Computed values

Zr₄CuAl₇(011̄8) (space group R3̄m, #166); DFT-r2SCAN; E_surf 1.96 J/m2
CrBe₃₁C₁₆(211) (space group I4̄3m, #217); DFT-r2SCAN; E_surf 2.35 J/m2
Ca₄Cd₂As₂Se₃(011̄2) (space group P3̄m1, #164); r2SCAN+rVV10; E_surf 0.73 J/m2
KBa₄Sr₃Bi₃Te₃(022̄1) (space group R3, #146); r2SCAN+rVV10; E_surf 0.57 J/m2
In₂(CN₂)₃(112̄0) (space group R3̄c, #167); r2SCAN+rVV10; E_surf 0.72 J/m2
Nb2Fe2CoSi (space group Cmcm), (010) surface; DFT-r2SCAN; E_surf 2.84 J/m2
BaAc₂GeSe₂(101̄2) (space group P3̄m1, #164); r2SCAN+rVV10; E_surf 0.61 J/m2
ZnBeSi₂N₄(110) (space group Pc, #7); DFT-r2SCAN (remark: may be polar); E_surf 2.41 J/m2
FeTa₂N₃(0001) (space group P6₃/mmc, #194); DFT-r2SCAN; E_surf 1.97 J/m2
Sr₃ZrGe₂O₉(101̄0) (space group P3̄m1, #164); DFT-r2SCAN; E_surf 0.93 J/m2
Li4ZnTeO6 (space group C2/c), (010) surface; DFT-r2SCAN; E_surf 0.96 J/m2
PdHf7O16 (space group C2/c), (221) surface; DFT-r2SCAN; E_surf 1.44 J/m2
CaPbBi2Mn4Al2O16 (space group Pm), (100) surface; r2SCAN+U+rVV10; E_surf 0.35 J/m2
RuOsP (space group Pnma), (001) surface; DFT-r2SCAN; E_surf 1.86 J/m2
ScHf₂Ge₃(230) (space group Pnma, #62); DFT-r2SCAN; E_surf 1.14 J/m2
CoPt2Cu (space group R-3m), (0001) surface; DFT-r2SCAN; E_surf 1.49 J/m2
Y₂UZrN₅H(120) (space group P1, #1); DFT-r2SCAN; E_surf 1.05 J/m2
Ga3Te2S (space group Cm), (001) surface; r2SCAN+rVV10; E_surf 0.12 J/m2
V₃N₂(112̄6) (space group R3̄c, #167); DFT-r2SCAN; E_surf 2.45 J/m2
Ge₃B₇As₃N₇(0001) (space group P3̄, #147); DFT-r2SCAN; E_surf 0.06 J/m2
HfSnO₄(510) (space group Pmmm, #47); DFT-r2SCAN; E_surf 1.48 J/m2
CaLa₂SnO₆(112̄0) (space group R3̄, #148); DFT-r2SCAN; E_surf 1.03 J/m2
CsGaTe₂(100) (space group C2/c, #15); r2SCAN+rVV10; E_surf 0.26 J/m2
(COS)(CO₂)₇(101̄) (space group P2₁, #4); r2SCAN+rVV10; E_surf 0.12 J/m2
MgZnO₂(101̄0) (space group P3m1, #156); DFT-r2SCAN; E_surf 1.31 J/m2
Ir₇As₅Te₃Se₈(011̄2) (space group R3, #146); r2SCAN+rVV10; E_surf 1.24 J/m2
NiCu₃(211) (space group Pm3̄m, #221), spin polarisation off; DFT-r2SCAN; E_surf 2.02 J/m2
Th₂Fe₂Cl(0001) (space group P6₃/mmc, #194); DFT-r2SCAN; E_surf 0.29 J/m2
Cs₄Au₃(011̄8) (space group R3̄m, #166); r2SCAN+rVV10; E_surf 0.16 J/m2
AgHF₂ (silver hydrogen fluoride) (space group P6̄m2, #187), (112̄2) slab; DFT-r2SCAN (remark: perhaps lowered by a distortion); E_surf 0.25 J/m2
K2Ba6Ge4Te5 (space group C2), (011) surface; r2SCAN+rVV10 (remark: perhaps lowered by a distortion); E_surf 0.42 J/m2
BeHfN2 (space group P3m1), (01-12) surface; DFT-PBEsol; E_surf 1.45 J/m2